DFT results

We ran DFT (PBEsol) on Na_Si in alpha-quartz SiO2 (P3_221, #154) (with 11.1% sodium) (remark: doubtful: the cells may differ in a second way, such as a distortion that only some of them made, so their differences needn't come from the stated change) and found that its M_tot per cell is 1 μ_B and its largest local magnetic moment (spin contribution) is 0.379 μ_B.
We ran r2SCAN meta-GGA on Se_O (next to 1 Ni and 2 W) in wolframite NiWO4 (site fraction 1/16) (remark: not the ground state) and found that its M_tot per cell is 8 μ_B and its largest local magnetic moment (spin contribution) is 1.690 μ_B.
When Pd_Ag in Cr2AgSe4 (I4_1/amd, #141) (site fraction 1/4) is calculated with HSE06 hybrid DFT, the M_tot per cell is 21.34 μ_B and the largest local magnetic moment (spin contribution) is 3.123 μ_B.
We ran r2SCAN meta-GGA on Sn substituting for As (site 4 of 4) in In2GaPAs2 (Pm) (1 in 8) (remark: doubtful: the moment doesn't fit the electron count, so bands are partly filled on this k-mesh) and found that its M_tot per cell is 0.630 μ_B and its largest local magnetic moment (spin contribution) is 0.136 μ_B.
When Li_i^0 in Sr3FeN3 (P6_3/m, #176) (28-atom supercell) is calculated with HSEsol, the M_tot per cell is 0.028 μ_B and the largest local magnetic moment (spin contribution) is 2.580 μ_B.
We ran DFT (PBEsol) on V_O^0 (site 2 of 4) in NaLaNiWO6 (P2_1/m, #11) (40-atom supercell) and found that its M_tot per cell is 6 μ_B and its largest local magnetic moment (spin contribution) is 1.467 μ_B.
We ran r2SCAN meta-GGA on Na_Sr (site 3 of 3) in δ-SrSiO3 (site fraction 1/6) and found that its M_tot per cell is 1 μ_B and its largest local magnetic moment (spin contribution) is 0.188 μ_B.
When substitutional vanadium on the Si site in wurtzite-stannite Cu2HgSiS4 (site fraction 1/4) is calculated with r2SCAN meta-GGA, the M_tot per cell is 1 μ_B and the largest local magnetic moment (spin contribution) is 1.132 μ_B.